Computed values

1. amorphous Si-Al-O-N (cation ratio Si:Al = 61:39, N/(N+O) = 0.26): r²SCAN+rVV10 (remark: a learned potential made the glass) density 2.816 g/cm³, modulus of elasticity 143 GPa, mean number of nearest neighbours around a cation 4.19, mean bond length ⟨d⟩ 1.740 Å, ΔE_f -2.47 eV atom⁻¹
2. amorphous TiLaSiHfOx (Ti:La:Si:Hf = 44:22:20:14): r²SCAN+rVV10 (remark: a learned potential made the glass) density 4.977 g/cm³, modulus of elasticity 98.4 GPa, mean number of nearest neighbours around a cation 5.73, mean bond length ⟨d⟩ 2.090 Å, ΔE_f -3.43 eV atom⁻¹
3. amorphous Si95Zr5 oxynitride with 23% N: r²SCAN+rVV10 (remark: a learned potential made the glass) density 2.694 g/cm³, modulus of elasticity 106 GPa, mean number of nearest neighbours around a cation 4.07, mean bond length ⟨d⟩ 1.686 Å, ΔE_f -2.48 eV atom⁻¹
4. amorphous LaNbOx (La:Nb = 50:50): r²SCAN+rVV10 (remark: a learned potential made the glass) density 5.486 g/cm³, modulus of elasticity 72.9 GPa, mean number of nearest neighbours around a cation 6.54, mean bond length ⟨d⟩ 2.274 Å, ΔE_f -3.35 eV atom⁻¹
5. amorphous Y-Si-Al-O-N (cation ratio Y:Si:Al = 55:38:7, N/(N+O) = 0.43): r²SCAN+rVV10 (remark: a learned potential made the glass) density 4.313 g/cm³, modulus of elasticity 128 GPa, mean number of nearest neighbours around a cation 5.24, mean bond length ⟨d⟩ 2.141 Å, ΔE_f -2.63 eV atom⁻¹
6. amorphous Ge–As–Te (35 at.% Ge, 33 at.% As and 32 at.% Te): r²SCAN+rVV10 (remark: a learned potential made the glass) density 5.288 g/cm³, modulus of elasticity 32.7 GPa, average coordination number 3.04, mean bond length ⟨d⟩ 2.573 Å, ΔE_f 0.0851 eV atom⁻¹
7. amorphous HfSrOx (Hf:Sr = 70:30): r²SCAN+rVV10 (remark: a learned potential made the glass) density 7.740 g/cm³, modulus of elasticity 106 GPa, mean number of nearest neighbours around a cation 6.36, mean bond length ⟨d⟩ 2.258 Å, ΔE_f -3.63 eV atom⁻¹
8. amorphous TiTaGeOx (Ti:Ta:Ge = 67:22:11): r²SCAN+rVV10 (remark: a learned potential made the glass) density 5.030 g/cm³, modulus of elasticity 107 GPa, mean number of nearest neighbours around a cation 5.53, mean bond length ⟨d⟩ 1.932 Å, ΔE_f -3.06 eV atom⁻¹